First-principles data

TiSiC2 (space group R3m, no. 160), uniaxial [0001] strain of +0.5% / r²SCAN / E_strain 0.303 meV atom⁻¹ / σ_uniaxial (tensile > 0) 1.744 GPa
CsZnBiF6 (space group P312), -1.5% biaxial strain in the (10-10) plane / MACE-MPA-0 (machine-learned potential) / E_strain 0.871 meV atom⁻¹ / average in-plane normal stress (+ tensile, − compressive) -0.408 GPa
Rb2AuCl (space group Cmcm), +2.4% uniaxial strain along [010] / PET-OMAD-S (machine-learned potential) / E_strain 1.221 meV atom⁻¹ / σ_uniaxial (tensile > 0) 0.448 GPa
zinc-blende beryllium sulfide, biaxially strained by +1% in the (110) plane / GGA-PBEsol / E_strain 1.685 meV atom⁻¹ / average in-plane normal stress (+ tensile, − compressive) 2.156 GPa
SrCa3O4 (space group Pm-3m, no. 221), under biaxial strain of +3% in the (001) plane, other dimensions fixed / PBEsol+D3(BJ) / E_strain 20.72 meV atom⁻¹ / average in-plane normal stress (+ tensile, − compressive) 7.205 GPa
InGaTe3 (space group Cmc21, no. 36), uniaxial [100] strain of +4.5% / rVV10 / E_strain 7.993 meV atom⁻¹ / σ_uniaxial (tensile > 0) 1.649 GPa
zinc-blende mercury selenide (space group F-43m, no. 216), under biaxial strain of -3% in the (111) plane, other dimensions fixed / MS1 / E_strain 20.04 meV atom⁻¹ / average in-plane normal stress (+ tensile, − compressive) -3.766 GPa
CuHg2GaSe4 (space group I-4, no. 82), shear strain of +2.25% between the [110] and [001] directions / GAM / E_strain 1.095 meV atom⁻¹ / tangential stress 0.557 GPa
MgLi2SiTe4 (space group I-42m), -2% uniaxial strain along [100] / GGA-PBEsol / E_strain 0.701 meV atom⁻¹ / σ_uniaxial (tensile > 0) -0.368 GPa
Ge2Sn5Si (space group Cmm2, no. 35), biaxially strained by -3% in the (001) plane / HSE06 / E_strain 18.25 meV atom⁻¹ / average in-plane normal stress (+ tensile, − compressive) -3.258 GPa
2H-barium nickelate, uniaxial [0001] strain of -3% / OFR2 / E_strain 9.601 meV atom⁻¹ / σ_uniaxial (tensile > 0) -7.890 GPa
AlInSi2S6 (space group Cm), +1.2% uniaxial strain along [100] / rVV10 / E_strain 0.421 meV atom⁻¹ / σ_uniaxial (tensile > 0) 0.503 GPa
GaAl3As4 (space group P-43m, no. 215), biaxially strained by +1.5% in the (001) plane / r²SCAN / E_strain 3.675 meV atom⁻¹ / average in-plane normal stress (+ tensile, − compressive) 1.711 GPa
Y2CBr2 (space group R-3m, no. 166), shear strain of +2.4% between the [11-20] and [0001] directions / LDA / E_strain 0.443 meV atom⁻¹ / tangential stress 0.264 GPa
zinc-blende InP (space group F-43m), +2.4% shear strain between [110] and [001] / PET-OMAD-S (machine-learned potential) / E_strain 2.028 meV atom⁻¹ / tangential stress 1.045 GPa
SnSiO4 (space group Cmmm), +2% uniaxial strain along [001] / r²SCAN / E_strain 4.631 meV atom⁻¹ / σ_uniaxial (tensile > 0) 7.526 GPa
wurtzite aluminum arsenide, uniaxial ε_[0001] = +2.4%, ε⊥ = 0 / GGA-PBEsol / E_strain 5.811 meV atom⁻¹ / σ_uniaxial (tensile > 0) 3.362 GPa
SiSn (space group P63mc, no. 186), under biaxial strain of +2% in the (0001) plane, other dimensions fixed / MS-PBEl / E_strain 10.04 meV atom⁻¹ / average in-plane normal stress (+ tensile, − compressive) 2.929 GPa
SnGeSi4 (space group I-4m2), +3.6% shear strain between [110] and [001] / PET-OMAD-S (machine-learned potential) / E_strain 4.231 meV atom⁻¹ / tangential stress 1.673 GPa
RbNaZnS2 (space group C2/c), +1.8% shear strain between [010] and [100] / r²SCAN / E_strain 0.388 meV atom⁻¹ / tangential stress 0.272 GPa
2H-gallium(II) sulfide, shear strain of +1.2% between the [1-100] and [0001] directions / r²SCAN+D3(BJ) / E_strain 0.093 meV atom⁻¹ / tangential stress 0.114 GPa
HgSb2Se2Cl2 (space group C2/m, no. 12), biaxially strained by +1.6% in the (001) plane / r²SCAN / E_strain 1.754 meV atom⁻¹ / average in-plane normal stress (+ tensile, − compressive) 0.577 GPa
LaAuSe2 (space group Pnnm, no. 58), biaxially strained by -1.5% in the (010) plane / GGA-PBEsol / E_strain 1.262 meV atom⁻¹ / average in-plane normal stress (+ tensile, − compressive) -0.489 GPa
germanium disulfide (space group I-42d, no. 122), biaxially strained by +1.2% in the (110) plane / r²SCAN / E_strain 1.019 meV atom⁻¹ / average in-plane normal stress (+ tensile, − compressive) 0.563 GPa
In2Si2S3O3 (space group P1, no. 1), uniaxial [001] strain of +2% / GGA-PBEsol / E_strain 1.787 meV atom⁻¹ / σ_uniaxial (tensile > 0) 1.680 GPa
Sn3Si2Ge (space group Imm2, no. 44), biaxially strained by -0.5% in the (001) plane / LDA / E_strain 0.493 meV atom⁻¹ / average in-plane normal stress (+ tensile, − compressive) -0.591 GPa
Na2LiRhH6 (space group P-3m1, no. 164), biaxially strained by -1.6% in the (0001) plane / GGA-PBEsol / E_strain 1.247 meV atom⁻¹ / average in-plane normal stress (+ tensile, − compressive) -1.056 GPa
Li2LaAlO4 (space group I-42m), +2.4% biaxial strain in the (110) plane / MACE-MPA-0 (machine-learned potential) / E_strain 5.658 meV atom⁻¹ / average in-plane normal stress (+ tensile, − compressive) 3.090 GPa
In3GaSe4 (space group R3m, no. 160), under biaxial strain of +3% in the (0001) plane, other dimensions fixed / r²SCAN+D3(BJ) / E_strain 14.68 meV atom⁻¹ / average in-plane normal stress (+ tensile, − compressive) 2.598 GPa
β-vanadium(V) oxide, under biaxial strain of +2.4% in the (001) plane, other dimensions fixed / LDA / E_strain 12.24 meV atom⁻¹ / average in-plane normal stress (+ tensile, − compressive) 7.094 GPa
BiSeO (space group I4/mmm, no. 139), uniaxial ε_[001] = +2%, ε⊥ = 0 / SCAN+rVV10 / E_strain 2.618 meV atom⁻¹ / σ_uniaxial (tensile > 0) 2.264 GPa
ScInAl2N4 (space group P-4m2, no. 115), biaxially strained by -2.4% in the (100) plane / GGA-PBEsol / E_strain 15.10 meV atom⁻¹ / average in-plane normal stress (+ tensile, − compressive) -7.906 GPa